{"compound": "HfO8Si2Ta", "space_group": "C2/m, #12", "system": "ε_biax = -2.25% in the (100) plane, all other strains zero", "method": "r2SCAN+D3(BJ)", "remark": "doubtful", "density of states within about 0.4 eV of the Fermi level [states/eV per atom]": 0.076}
{"compound": "C5Mo2TaW2", "space_group": "P3m1, #156", "method": "r2SCAN+SOC", "density of states within about 0.4 eV of the Fermi level [states/eV per atom]": 0.273}
{"compound": "HfN3Nb2", "space_group": "P2/m, #10", "system": "at 10 GPa", "method": "DFT (PBEsol)", "density of states within about 0.4 eV of the Fermi level [states/eV per atom]": 0.390}
{"compound": "LaNi3", "space_group": "R-3m, #166", "system": "biaxially strained by +0.5% in the (0001) plane", "method": "DFT (PBE)", "remark": "doubtful", "density of states within about 0.4 eV of the Fermi level [states/eV per atom]": 0.837}
{"compound": "Hf2N6Ti3V", "space_group": "Cm, #8", "method": "DFT (PBE)", "density of states within about 0.4 eV of the Fermi level [states/eV per atom]": 0.409}
{"compound": "Ti2TaNbSi8", "space_group": "Cm", "system": "+1% uniaxial strain along [001], other dimensions held", "method": "DFT (PBEsol)", "density of states within about 0.4 eV of the Fermi level [states/eV per atom]": 0.411, "energy relative to the unstrained cell [meV/atom]": 0.825, "uniaxial stress, positive in tension [GPa]": 2.039}
{"compound": "CNNb2", "space_group": "Fd-3m, #227", "method": "DFT (PBE)", "density of states within about 0.4 eV of the Fermi level [states/eV per atom]": 0.360}
{"compound": "SnTe8Ti2Zr", "space_group": "C2/m, #12", "system": "uniaxial strain ∥ [010]: -2.25%", "method": "DFT (LDA)", "density of states within about 0.4 eV of the Fermi level [states/eV per atom]": 0.514}